compound & case & method & remark & result \\
\hline
Ge(110):H (1 H per top Ge) & etch step (*Ge)(*GeH)GeF2 + HCl(g) → (*Ge)GeClF2 + *GeH2 (HCl breaking the Ge-Ge chain bond; once the site has reacted with 1 HF), lateral cell size: 1.36 nm² & RPBE//r2SCAN+rVV10 & not checked against measurements & pre-reaction adsorption energy (negative = favorable) -0.04 eV; product energy relative to the separated reactants 0.93 eV; reaction energy at the most favourable site found (product relative to separated reactants) 0.73 eV \\
gaseous ZrF2(NH2) & name: amidodifluorozirconium & ωB97M-V without VV10//ωB97X-D3(BJ) & not checked against measurements & static electronic polarizability (α$_{xx}$ + α$_{yy}$ + α$_{zz}$)/3 8.65 Å^3 \\
MFM capacitor at 0 V (ferroelectric: tetragonal P4mm PbTiO$_{3}$ (001), both electrodes: Pt (001)) & 17 cation planes thick, ending in PbO, fcc Pt strained to fit the film, abrupt single-domain model, with Ca in place of all the outermost cations at its top interface, polarized toward the top interface, planes counted from the interface that the polarization points away from & r2SCAN+rVV10 & not checked against measurements & mean Bader charge per cation in cation plane 7 1.44 e; mean Bader charge per cation in cation plane 8 2.31 e; mean Bader charge per cation in cation plane 9 1.44 e; mean Bader charge per cation in cation plane 10 2.31 e; mean Bader charge per cation in cation plane 11 1.44 e; mean Bader charge per cation in cation plane 12 2.31 e \\
the reaction SiH4* → SiH3* + H* on Si-terminated tetragonal MoSi2(112) precovered with 14.5 F per nm² & 1.24 nm² cell & RPBE//rev-vdW-DF2 & the layer has a lower arrangement that the search missed; the barrier may be too high, as the path starts above the reactants' lowest state; the saddle has no imaginary mode on a rigid slab; the surface itself rearranges; the layer rearranges into a higher form than its reference, and a lower one may exist; may include a further rebuilding of the surface & energy of the activated complex relative to the reactant in the gas phase 2.04 eV; difference in gas-referenced transition-state energy between the covered and clean surfaces (covered − clean) 1.34 eV \\